Computed values

With DFT-PBEsol, we obtain for In$_{2}$GeS in Fdd2, no. 43 a calculated bandgap of 0.00 eV.
Calculations on InNi$_{3}$Sc$_{4}$ in R$\bar{3}$m, no. 166 with hybrid DFT (HSE06) yield a calculated bandgap of 0.00 eV.
With hybrid DFT (HSE06), we obtain for ScMnFe2C in P4/mmm a calculated bandgap of 0.00 eV.
Calculations on Rb2SiH6 in Fm-3m (-1% biaxial strain in the (111) plane) with DFT-PBEsol yield a calculated bandgap of 1.96 eV.
Calculations on ErCsS$_{2}$ in R$\bar{3}$m, no. 166 with hybrid DFT (HSE06) yield a calculated bandgap of 2.99 eV.
With WC, we obtain for AlK$_{2}$F$_{6}$ in P$\bar{3}$m1, no. 164 (under 5 GPa) a calculated bandgap of 0.00 eV.
With HSE12, we obtain for ordered Hg$_{0.4}$Cd$_{0.6}$Se$_{0.8}$Te$_{0.2}$ in Imm2, no. 44 ((100) biaxial strain, ε = -2%) a calculated bandgap of 0.80 eV.
With DD-RSH-CAM, we obtain for VNO$_{2}$F$_{6}$ in C2/m, no. 12 a calculated bandgap of 8.42 eV.
Calculations on SnS3 in P21/m (at 1.5 GPa) with r2SCAN+rVV10 yield a calculated bandgap of 0.37 eV.
Calculations on VTlAgF$_{6}$ in F$\bar{4}$3m, no. 216 ((111) biaxial strain, ε = -4.5%) with DFT-PBEsol yield a calculated bandgap of 0.00 eV.
Calculations on Ce3Pt4Ge2Si2 in Immm with hybrid DFT (HSE06) yield a calculated bandgap of 0.00 eV.
As measured, Si (cubic, Fd-3m) has a band gap of 1.11 eV. Calculations on simple cubic elemental silicon (starting from the Pm-3m structure) with rev-vdW-DF2 yield a calculated bandgap of 0.00 eV.
Calculations on Ag2HgSiSe2Te2 in Fmm2 with HSEsol yield a calculated bandgap of 0.57 eV.
Calculations on Ba4CaO5 in I4/m (on the lattice of Sr4CaO5) with B1WC yield a calculated bandgap of 3.19 eV.
Calculations on Ga$_{2}$Ni$_{2}$PdRh in P4mm, no. 99 with DFT (r2SCAN) yield a calculated bandgap of 0.00 eV.
With GW (G0W0 from LDA), we obtain for ordered WSSe$_{0.5}$Te$_{0.5}$ in P3m1, no. 156 (remark: doubtful: the step to a band edge, which was taken from another method's bands, may not hold here) a calculated bandgap of 1.16 eV.
With DFT (r2SCAN), we obtain for MgTlSbBr$_{6}$ in P312, no. 149 (under 2 GPa) a calculated bandgap of 2.72 eV.
Calculations on MnAlBSnO$_{6}$ in R3, no. 146 with hybrid DFT (HSE06) yield a calculated bandgap of 2.70 eV.
With hybrid DFT (HSE06), we obtain for Lu5BiSe4 in Immm a calculated bandgap of 0.00 eV.
With TASK, we obtain for Sr2CaI6 in C2/m a calculated bandgap of 5.44 eV.
Calculations on CTe2 in Ibam (started as C2/c) with hybrid DFT (HSE06) yield a calculated bandgap of 0.74 eV.
Calculations on Ag$_{2}$YNaCl$_{6}$ in R3, no. 146 (under 6 GPa) with hybrid DFT (HSE06) yield a calculated bandgap of 4.61 eV.
With PBE0-1/3, we obtain for SnGe2SiTe8 in P-4 a calculated bandgap of 1.74 eV.
With DFT (r2SCAN), we obtain for Na2Se5 in C2/m (+2.25% shear strain between [001] and [010]) a calculated bandgap of 0.60 eV.